PET-OMat-S (machine-learned potential) predicts that tetragonal TiZnBi in I4/mmm has a lowest q = 0 optical phonon frequency ν_opt (minus sign if imaginary) of 54.21 1/cm.